Calculations on a surface Ir atom (bonded to 9 Ir, and to Cl of the adsorbate; 1.2 Å below the adsorbate-free surface's top heavy atom) beside intact adsorbed SiMeCl3 on Ir(111) with a quarter monolayer of O adsorbed at fcc hollows in a (2×2) pattern (coverage = 0.98/nm2) with r²SCAN+rVV10 (remark: at best metastable, as a reacted form is lower) yield a shortest bond length Ir-Ir of 2.71 Å, a longest bond length Ir-Ir of 2.73 Å and a bond length Ir-Cl (to the adsorbate) of 2.62 Å.